bare non-crystalline Al2O3, surface Al atom (bonded to 5 O; 2.5 Å below the adsorbate-free surface's top heavy atom) beside reacted InMe3 (split into C2H6In (on O) and CH3 (on Al)), coverage 0.90 per nm² by HSE06 ΔSCF on r2SCAN+rVV10 geometries (remark: its lab check passed, but had no case like this; one small patch, and a learned potential made the glass; its calibration, in a metal, may not carry over; other products may be lower) → core-level Al 2p3/2 binding energy (from the vacuum level of the adsorbate-free surface, calibrated to one measured line) 80.51 eV